Computed values

SiGe(001) contacted by Ta2Ni was studied in r²SCAN, where its interfacial energy per unit area (γ_int) equals 0.16 J/m^2.

Ag(111) on top of B-ended ScB2(11−21) (aluminium diboride structure) was studied in r2SCAN+rVV10, where its reversible work per unit area to separate the interface into two free surfaces equals 2.54 J/m^2, its metal–substrate work of adhesion Wa (not exceeding 2σ_metal) equals 2.48 J/m^2, its Young contact angle θY equals 0 degrees and its interfacial distance equals 1.62 angstrom.

the Ca3PN(110) [Pm-3m]/NaTmS2(10-14) [R-3m] heterointerface was studied in r2SCAN+rVV10 with HSE06 band edges (remark: 4f levels left out), where its valence-band edge of the film above that of the substrate equals 2.34 eV and its conduction-band edge of the film above that of the substrate equals 0.79 eV.

Within r2SCAN+rVV10, P63/mmc Be(0001) on I4/mcm Pt3Ge(101) is found to have a work per unit area to separate the interface into two free surfaces of 3.47 J/m^2, a d_min (film–substrate) of 2.16 angstrom and a CPD of 0.03 eV.

a film of amorphous ZnMgO (Zn content 90%) on GaN was studied in r²SCAN (remark: a learned potential made the glass), where its density of the insulating layer equals 5.035 g/cc and its high-frequency dielectric constant of the insulator equals 4.073.

Cr(110) on top of Ti-ended CaTiO3(010) (orthorhombic perovskite structure) was studied in r2SCAN+rVV10, where its interfacial distance equals 1.23 angstrom.

Within r2SCAN with HSE06 band edges, Sn on amorphous HfSiO4 (remark: a learned potential made the glass; doubtful) is found to have a Schottky barrier Φp of 4.17 eV.

Within r2SCAN+rVV10, a HfO2(011) [Pbca]/Pt(111) [Fm-3m] junction (remark: an idealized interface; this method failed its lab check) is found to have a clamped-ion inverse interface capacitance of 0.8 m²/F and an interface contribution to EOT (frozen ions) of 0.3 angstrom.

the amorphous ZrO2–crystalline PdRu interface was studied in r²SCAN (remark: a learned potential made the glass; this method failed its lab check), where its effective work function equals 4.777 eV.

Within r2SCAN+rVV10, a Ta2GaC(0001) [P63/mmc]/MgGeN2(010) [Pna21] junction is found to have a d_min (film–substrate) of 2.00 angstrom and an interface dipole (ID) of 1.60 eV.

Within r2SCAN+rVV10, a TiC(100) [Fm-3m]/CaCd2P2(0001) [P-3m1] junction (remark: this method failed a lab check: work of separation) is found to have a work per unit area to separate the interface into two free surfaces of 0.87 J/m^2.

Within r²SCAN, WSi2 on Si(001), with segregated Ag is found to have an interfacial energy per unit area (γ_int) of 1.76 J/m^2.

6H-SiC(000-1) contacted by Er5Ga3 was studied in r²SCAN, where its interfacial energy per unit area (γ_int) equals 1.20 J/m^2.

a BaTiO3(100) [P4mm]/BaHBr(001) [P4/nmm] junction was studied in r2SCAN+rVV10, where its work per unit area to separate the interface into two free surfaces equals 0.35 J/m^2, its d_min (film–substrate) equals 2.81 angstrom and its interface dipole (ID) equals -0.18 eV.

Within r2SCAN+rVV10 with dielectric-dependent hybrid r2SCAN band edges, the InAs(110) [F-43m]/GaSb(110) [F-43m] heterointerface is found to have a valence-band edge of the film above that of the substrate of -0.58 eV. As measured, the interface of GaSb with InAs has a valence band offset of 0.51 eV (in size, InAs grown on GaSb).

Within r2SCAN with hybrid band edges, a film of amorphous Ho0.9Si0.1O1.55 on GaN (remark: a learned potential made the glass; 4f levels left out) is found to have a valence band discontinuity (hole barrier) of 0.992 eV.

N-terminated diamond(001) contacted by Ta2Ni was studied in r2SCAN with HSE06 band edges (remark: this method failed its lab check), where its Schottky barrier Φn equals 3.69 eV and its Schottky barrier Φp equals 1.61 eV.

the ZnSnAs2(110) [I-42d]/InGaAs2(112) [P-4m2] [zincblende (110)] heterointerface, coincidence cell 2 was studied in r2SCAN+rVV10 with HSE06 band edges (remark: not checked against measurements), where its valence-band edge of the film above that of the substrate equals 0.00 eV and its conduction-band edge of the film above that of the substrate equals 0.08 eV.

Within r2SCAN+rVV10, an InSe(0001) [R3m]/Al2O3(100) [C2/m] junction is found to have a work per unit area to separate the interface into two free surfaces of 0.27 J/m^2, a d_min (film–substrate) of 3.20 angstrom and an interface dipole (ID) of -0.05 eV.

Au(111) [Fm-3m] deposited on Sr4As2O(001) [I4/mmm] was studied in r2SCAN+rVV10 with HSE06 band edges (remark: this method failed a lab check: a barrier's change between two metals on one substrate), where its Schottky barrier Φn equals 0.85 eV and its Schottky barrier Φp equals 0.90 eV.

CuSe2(010) [Pnnm] deposited on IrF3(10-14) [R-3c] was studied in r2SCAN+rVV10 with HSE06 band edges (remark: this method failed a lab check: a barrier's change between two metals on one substrate), where its Schottky barrier Φn equals 2.41 eV and its Schottky barrier Φp equals 0.82 eV.

Within r2SCAN with hybrid band edges, a film of amorphous Sr0.6Ti0.4O1.4 on 4H-SiC (remark: a learned potential made the glass; this method failed a lab check: barrier for electrons) is found to have a conduction band discontinuity (insulator relative to the semiconductor) of 0.127 eV.

an Al(100) [Fm-3m]/BaHCl(001) [P4/nmm] junction was studied in r2SCAN+rVV10, where its d_min (film–substrate) equals 2.82 angstrom and its interface dipole (ID) equals 0.23 eV.

Within r2SCAN+rVV10 with HSE06 band edges, I4/mmm Ba3In2O6(001) on Fm-3m Rb2Te(110) is found to have a valence-band edge of the film above that of the substrate of -1.19 eV and a conduction-band edge of the film above that of the substrate of -1.60 eV.